Computed values

Q: What does r2SCAN ΔSCF on r2SCAN+rVV10 geometries give for a C atom (in a molecule with no bond to the surface; bonded to 2 H, N and C; one of 4 alike) of intact adsorbed SiH2(NEt2)2 on amorphous SiO2 with a surface Si-CH3 density of 4.1 nm⁻² (adsorbed at a surface density of 0.69 × 10¹⁴ per cm²) (remark: its lab check passed, but had no case like this; one small patch, and a learned potential made the glass)?
A: The C 1s core ionization energy (relative to the vacuum level of the surface with no adsorbate, calibrated using one experimental peak) is 290.02 eV.

Q: What does PBEsol ΔSCF on r2SCAN+rVV10 geometries give for a C atom (bonded to 3 H and C; one of 2 alike) of intact adsorbed Ru(EtCp)2 on Ru(0001) surface with a 1/4 ML p(2×2) oxygen adlayer in hcp hollow sites (adsorbed at a surface density of 0.99 × 10¹⁴ per cm²) (remark: its lab check passed, but had no case like this; the hole is probably overscreened in this small cell)?
A: The C 1s XPS peak position on a Fermi-referenced binding-energy scale calibrated with one measured line is 284.79 eV.

Q: What does RPBE ΔSCF on r2SCAN+rVV10 geometries give for a C atom (bonded to 3 H and N; one of 8 alike) of intact adsorbed Zr(NMe2)4 on Mo(110) with half a monolayer of O adsorbed at three-fold hollows in a (2×1) pattern (adsorbed at a surface density of 0.89 × 10¹⁴ per cm²) (remark: its lab check passed, but had no case like this; partly dissociated, with a bond stretched by over 18%)?
A: The C 1s XPS peak position on a Fermi-referenced binding-energy scale calibrated with one measured line is 285.26 eV.

Task: estimate the HSE06 ΔSCF on r2SCAN+rVV10 geometries result for a C atom (bonded to 3 H and N; one of 2 alike) of intact adsorbed HNMe2 on amorphous HfO2 with a surface OH density of 6.7 nm⁻² (adsorbed at a surface density of 0.84 × 10¹⁴ per cm²) (remark: its lab check passed, but had no case like this; one small patch, and a learned potential made the glass).
Answer: C 1s core ionization energy (relative to the vacuum level of the surface with no adsorbate, calibrated using one experimental peak) 290.82 eV